Simulation summary

According to r2SCAN with HSE06 band edges, scandium/a-HfSiO₄ (remark: a learned potential made the glass; doubtful) has a p-SBH of 5.20 eV.
At the r2SCAN with HSE06 band edges level, IrRe/a-Al₂O₃ (remark: a learned potential made the glass; doubtful) shows a p-SBH of 3.60 eV.
According to r2SCAN with HSE06 band edges, Co₃Sc/a-SiO₂ (remark: a learned potential made the glass; doubtful) has a p-SBH of 5.65 eV.
At the r2SCAN+rVV10 with HSE06 band edges level, a titanium carbide (100) contact to 1L-Bi₂Se₃ (remark: this method failed a lab check: a barrier's change between two contacts, against spectra) shows a p-SBH of 1.63 eV.
According to r2SCAN with hybrid band edges, amorphous SnO2 on GaN (remark: a learned potential made the glass) has a hole barrier height of 0.924 eV.
According to r2SCAN with HSE06 band edges, MoNb/a-ZrO₂ (remark: a learned potential made the glass; doubtful) has a p-SBH of 3.98 eV.
At the r2SCAN+rVV10 with HSE06 band edges level, a rhenium(0001) contact to 1L-BiOCl (remark: this method failed a lab check: a barrier's change between two contacts, against spectra) shows a p-SBH of 3.83 eV.
According to r2SCAN with HSE06 band edges, Ni₃Ti/a-HfO₂ (remark: a learned potential made the glass; doubtful) has a p-SBH of 3.78 eV.
At the r2SCAN+rVV10 with HSE06 band edges level, aluminum(100) [Fm-3m] on lead sulfide (100) [Fm-3m] (remark: this method failed a lab check: a barrier's change between two metals on one substrate) shows a p-SBH of 0.601 eV.
According to r2SCAN with HSE06 band edges, Nb3Au on amorphous ZrO2 (remark: a learned potential made the glass; doubtful) has a p-SBH of 3.90 eV.
According to r2SCAN with HSE06 band edges, Lu3Tc on amorphous ZrO2 (remark: a learned potential made the glass; doubtful) has a p-SBH of 4.33 eV.
According to r2SCAN with HSE06 band edges, SbZr/a-HfO₂ (remark: a learned potential made the glass; doubtful) has a p-SBH of 4.17 eV.